aqueous Ge(OH)2F-OGe(OH)3 + OH⁻ reaction (Ge–O cleavage, GeO2 cluster model), 3 further explicit waters, etchant at 1 mol/L, associative path
functional: PBE0-D3(BJ)/SMD//B3LYP-D4
remark: this method missed its lab check; the change with temperature is unreliable
log10 k (Eyring, per bond, k in s⁻¹, 80 °C, 1 M etchant): 5.3

aqueous cleavage of the Si-O bond of Si(OH)3-OC2H5 (a cluster model of deposited SiO2) by F⁻, 3 further explicit waters, etchant at 1 mol/L, associative path
functional: ωB97M-V/C-PCM//B3LYP-D4
remark: this method missed its lab check; the change with temperature is unreliable
log10 k (Eyring, per bond, k in s⁻¹, 80 °C, 1 M etchant): 1.1